Calculated properties

We ran optB86b-vdW on a parallel bilayer of CdBr2 on InSe midway between AbbA BcA and AbbA CaB stacking (atomic planes listed from the bottom, A/B/C for anions, layers strained to share one in-plane unit cell) (remark: not checked against measurements; sensitive to the choice of valence shells) and found that its stacking energy relative to AbbA BcA is 15.85 meV per unit cell and its vertical distance between the nearest atomic planes of adjacent layers is 3.236 Å.